When the (100) surface of Ba3Al2Ge2 (Immm) (6.5 Å film) is calculated with PBEsol, the density of states within about 0.2 eV of the Fermi level is 0.620 states/eV per atom.